DFT results

Task: estimate the r2SCAN+U result for LiCaUBr₆ in P3̄1c.
Answer: magnitude of the U spin magnetic moment with spin-orbit coupling 2.68 Bohr magnetons and net spin magnetisation including spin-orbit coupling 2.90 μB per formula unit

Q: What does r2SCAN+rVV10 give for Ba₂BiBr in R3̄m?
A: The ⟨V_Bader⟩(Ba) is 31.7 Å^3, the ⟨V_Bader⟩(Bi) is 61.2 Å^3 and the ⟨V_Bader⟩(Br) is 44.7 Å^3.

Q: What does r2SCAN give for BaMgPdZn₂ in Imm2?
A: The average QTAIM charge of Ba is 1.19 e, the average QTAIM charge of Mg is 1.38 e, the average QTAIM charge of Pd is -1.43 e and the average QTAIM charge of Zn is -0.57 e.

Q: What does r2SCAN+rVV10 give for AgTe₂Se in I4/mmm?
A: The zz component of the Ag electric-field-gradient tensor in its principal axis system is 1.36 ×10²¹ V/m², the electric field gradient asymmetry η at the silver nucleus is 0.00, the zz component of the Te electric-field-gradient tensor in its principal axis system is -39.9 ×10²¹ V/m², the electric field gradient asymmetry η at the tellurium nucleus is 0.25, the zz component of the Se electric-field-gradient tensor in its principal axis system is -33.2 ×10²¹ V/m² and the electric field gradient asymmetry η at the selenium nucleus is 0.00.

Q: What does r2SCAN give for Ag₅Au₅Sn₂ in C2/m?
A: The reflectance (λ = 450 nm) is 68 %, the reflectance (λ = 550 nm) is 75 %, the reflectance (λ = 633 nm) is 78 % and the reflectance (λ = 650 nm) is 78 %.

Task: estimate the r2SCAN result for Y₂Mg₃Pd₂ in C2/m.
Answer: NN Mg–Pd separation 2.74 Å and NN Y–Pd separation 2.98 Å

Q: What does r2SCAN give for Li₂Mg₂(SO₄)₃ in Pbcn?
A: The effective mass of electrons is 0.58 m_e.

Task: estimate the r2SCAN+rVV10 result for RbZnSbTe₃ in Cmcm.
Answer: reflectance (λ = 450 nm) 41 %, reflectance (λ = 550 nm) 47 %, reflectance (λ = 633 nm) 44 % and reflectance (λ = 650 nm) 43 %

Q: What does HSE06 give for Na₈P₂S in C2/m?
A: The calculated energy gap is 1.11 eV.

Q: What does r2SCAN give for YMnC₂ in Cmcm?
A: The shear modulus is 118 GPa, the Young's modulus is 289 GPa, the Poisson ratio (ν) is 0.22, the ρ_calc is 5.74 g/cm3, the bulk modulus is 169 GPa and the universal anisotropy index (5G_V/GR + KV/KR − 6) is 0.74.

Q: What does r2SCAN+rVV10 give for Cs₂Sn₂Se₅ in C2/c?
A: The calculated minimum vertical band gap in the presence of SOC is 1.38 eV.

Q: What does r2SCAN give for YHfPd6 in P4/mmm?
A: The bulk modulus B is 162 GPa.

Q: What does r2SCAN give for Mg₃Ag₅Sn in P6₃/mcm?
A: The volume-specific absorption cross-section σ_abs/V of a small sphere in H₂O (400–700 nm) is 11 μm²/μm³ and the volume-specific absorption cross-section σ_abs/V of a small sphere in H₂O (700–1350 nm) is 2.7 μm²/μm³.

Task: estimate the r2SCAN result for La₆C₂NF₃ in C2/m.
Answer: shear modulus 44.0 GPa, Young's modulus 112 GPa, Poisson ratio (ν) 0.27, ρ_calc 6.70 g/cm3, bulk modulus 81.5 GPa and universal anisotropy index (5G_V/GR + KV/KR − 6) 0.62

Task: estimate the r2SCAN+rVV10 shifted to the HSE06 gap result for CH6N5NaO3 in C2/c.
Answer: long-wavelength index of refraction 1.60, electronic dielectric constant 2.56, RI at 589 nm 1.62, static electronic birefringence 0.283, birefringence value (Δn) at λ = 589 nm 0.306 and Abbe number 37

Q: What does r2SCAN give for Zr₂TiSnO₈ in P2?
A: The calculated energy gap is 3.43 eV.

Task: estimate the r2SCAN result for ZnTi₂O₂(PO₄)₂ in Fdd2.
Answer: NN P–O separation 1.50 Å, NN Ti–O separation 1.78 Å and NN Zn–O separation 1.93 Å

Q: What does r2SCAN+rVV10 shifted to the HSE06 gap give for CsTaVS₅ in P1̄?
A: The calculated E_onset − Eg is 0.03 eV, the absorption threshold for vertical transitions at α = 10 μm⁻¹ is 1.47 eV, the direct contribution to the absorption coefficient at 589 nm is 10 per μm and the photovoltaic efficiency limit of a 0.5 μm film from direct optical transitions is 27.9 %.

Q: What does r2SCAN give for YSc₂ZrAs₄ in P2/m?
A: The elastic stiffness C44 is 80.0 GPa, the elastic stiffness C55 is 79.9 GPa, the elastic stiffness C66 is 64.6 GPa, the elastic stiffness C15 is -21.5 GPa, the elastic stiffness C25 is 21.3 GPa and the elastic stiffness C35 is -0.9 GPa.

Task: estimate the r2SCAN + spin-orbit coupling result for ScInS₃ in Cmc2₁.
Answer: hole-band spin splitting 0.00 meV and spin splitting ΔCB 0.00 meV

Q: What does r2SCAN give for Y3PdSi3 in C2/m?
A: The Y 4d orbital occupancy per atom is 2.1, the band center ε_4d − EF of occupied Y states is -2.20 eV, the Pd 4d orbital occupancy per atom is 9.2, the band center ε_4d − EF of occupied Pd states is -3.71 eV, the Si 3p orbital occupancy per atom is 3.0 and the band center ε_3p − EF of occupied Si states is -2.85 eV.

Task: estimate the r2SCAN+rVV10 result for C10H20O2Si in P-1.
Answer: average QTAIM charge of H 0.06 e, average QTAIM charge of Si 3.12 e, average QTAIM charge of C -0.14 e and average QTAIM charge of O -1.48 e

Q: What does r2SCAN+U+rVV10 give for NaBiCoCl₆ in P3̄1c?
A: The valence-band separation Ev1 − Ev2 within the VBM spin channel is 0.09 eV.

Task: estimate the r2SCAN result for LaSc₂Cu₄Al in R3̄m.
Answer: La 5d orbital occupancy per atom 2.3, band center ε_5d − EF of occupied La states -1.56 eV, La 4f orbital occupancy per atom 0.1, band center ε_4f − EF of occupied La states -1.46 eV, Sc 3d orbital occupancy per atom 2.0 and band center ε_3d − EF of occupied Sc states -1.94 eV

Q: What does r2SCAN give for Cs2SrThO4 in P2/m?
A: The density of states effective mass for electrons is 0.72 m_e, the effective DOS Nc (T = 300 K) is 1.5e+19 cm^-3, the energy of the next conduction band above the lowest one is 0.17 eV, the effective hole mass is 1.6 m_e, the valence-band density-of-states effective mass is 3.3 m_e and the valence-band effective DOS at 300 K is 1.5e+20 cm^-3.

Q: What does r2SCAN give for Pd₈Bi₄Se in Pmm2?
A: The heat of formation is -0.20 eV atom⁻¹.

Task: estimate the r2SCAN result for AmPd2Au3 in P6/mmm.
Answer: V/N 19.7 Å^3/atom

Q: What does r2SCAN give for L12 LaPd₃ in Pm3̄m (remark: metallic, and in good metals electrons carry most of the heat)?
A: The carrier thermal conductivity at 300 K according to the Wiedemann–Franz law is 93 W/m·K, the K/G is 2.53, the longitudinal speed of sound is 4.20 km/s, the S-wave velocity VS is 2.14 km/s, the mean sound speed is 2.40 km/s, the Debye temperature (ΘD) is 269 K and the κph,min is 0.67 W/m·K.

Q: What does r2SCAN give for Ca₄PdPt₂Ag in R3̄m?
A: The volume-specific absorption cross-section σ_abs/V of a small sphere in H₂O (400–700 nm) is 32 μm²/μm³ and the volume-specific absorption cross-section σ_abs/V of a small sphere in H₂O (700–1350 nm) is 3.8 μm²/μm³.

Task: estimate the r2SCAN result for NiIrZnIn in F-43m.
Answer: imaginary part of the interband dielectric function at 0.5 eV 37, imaginary part of the interband dielectric function at 0.75 eV 30, imaginary part of the interband dielectric function at 1 eV 20, imaginary part of the interband dielectric function at 1.25 eV 18, imaginary part of the interband dielectric function at 1.5 eV 18 and imaginary part of the interband dielectric function at 2 eV 16

Task: estimate the r2SCAN result for Ca₆Si₂NH in P2₁/c.
Answer: average QTAIM charge of Ca 1.33 e, average QTAIM charge of Si -2.57 e, average QTAIM charge of N -2.02 e and average QTAIM charge of H -0.85 e

Task: estimate the r2SCAN+rVV10 shifted to the HSE06 gap result for C₂₀H₁₂ClFO₂S in P1̄.
Answer: index of refraction at 589 nm along a principal axis tilted 35° from a 1.73, index of refraction at 589 nm along a principal axis tilted 34° from b 1.89 and refractive index at 589 nm at 45° to the c axis 2.32